Crystal & Case & Theory & Remark & C_Q(¹⁷O) [MHz] & Quadrupole asymmetry parameter η \\
\hline
a-InGaZnO$_{4}$ (cooling rate 3 K/ps) & O atom (neighbours Ga at 1.87 Å (which has 4 O), Zn at 2.12 Å (5 O), In at 2.19 Å (5 O), In at 2.33 Å (5 O); 2.49 Å from the defect) at interstitial H (charge -1; as H on metal; nearest metals In at 1.9 Å, In at 2.0 Å, Ga at 2.7 Å, Ga at 2.8 Å and Zn at 3.0 Å) & r2SCAN & such values missed their lab check; a learned potential made the glass; usually not the lowest form at this charge; the sign means little, as η is near 1 & 3.27 & 0.94 \\